First-principles data

## GeMgO2 [P63mc, #186]
DSH results
theoretical smallest direct gap: 3.197 eV